DFT results

Task: estimate the PBEsol result for Al₅P₂AsSb₂ (Imm2) (under 6 GPa pressure).
Answer: direction-averaged hole mass m_h (harmonic mean) 0.260 m_e

Task: estimate the MEAM (force field) result for FeCo₇ (Pmmm).
Answer: bulk modulus B 198 GPa

Q: What does PBEsol give for Ca₂NiPdO₆ (R-3) (R-3-type order, 100% pairs of dissimilar atoms)?
A: The energy relative to the R3 ordering is 1.404 meV/atom.

Task: estimate the PBEsol result for Zn₄S₂SeTe (P3m1).
Answer: lowest zone-centre optic mode frequency (negative when imaginary) 39.97 cm^-1

Q: What does PBEsol give for Cr7S8 (C2/m) (remark: not the ground state)?
A: The density of states within about 0.4 eV of the Fermi energy is 0.746 states/eV per atom, the near-E_F spin polarization is -0.16 % and the maximum local spin moment is 2.459 μ_B.

Q: What does r²SCAN give for CaCo₂AsP (I4mm)?
A: The magnetic moment is 0.3 Bohr magnetons per atom.

Task: estimate the MVS result for Pt₅O₈ (F-43m) (remark: doubtful: the gap is so narrow that the bands may be inverted).
Answer: average electron effective mass 1.18 m_e

Task: estimate the rev-vdW-DF2 result for HoSCl (Pmmn) (+0.75% [001] uniaxial strain).
Answer: maximum local spin moment 3.757 μ_B and σ (uniaxial, tension positive) 0.164 GPa